Calculated properties

twin boundary in TaN (WC-type, twin plane (44-81)) by r2SCAN + Landauer transport (remark: this method missed its lab check on pure metals' clean boundaries; a lower structure may exist; sensitive to the cell, as the crystal has few channels) => spin-up channel area-specific resistance 238 fΩ m², spin-resolved specific resistance (spin down) 201 fΩ m²
Mn in fcc Rh (at the Σ3 (112)[1-10] STGB), substituting for Rh, 1.41 solute atoms per nm² by PBEsol + Landauer transport (remark: the same calculation in r2SCAN missed its lab check on pure metals' clean boundaries; the solute hardly binds there; the solute's site lies off the boundary plane; what a magnetic solute adds depends strongly on the functional; may not be converged) => spin-up channel area-specific resistance 0.801 fΩ m², spin-resolved specific resistance (spin down) 0.902 fΩ m²